First-principles data

According to a fit to the RPA's screening (on r2SCAN's bands), MgCd₂GeTe₂Se₂ in R3m, rhombohedral has an inverse screening length μ of 1.13 Å⁻¹. At the r2SCAN level, YZrNbB₆ in P6mm, hexagonal (spin-orbit: if heavy) shows a phonon-limited resistivity at 300 K along the most conductive direction (r2SCAN, with any spin-orbit correction) of 9.16 uOhm cm, a resistivity anisotropy ρ_max/ρ_min (r2SCAN, with any spin-orbit correction) of 1.74, a phonon-limited resistivity at 77 K from the Ziman formula (r2SCAN, including any spin-orbit correction) of 0.56 uOhm cm, a (1/ρ)(dρ/dT) of the phonon-limited resistivity at 300 K in r2SCAN with any SOC correction of 0.520 % per K, a Drude relaxation time at 300 K of 32.8 fs and a Drude plasma frequency calculated with r2SCAN of 3.74 eV.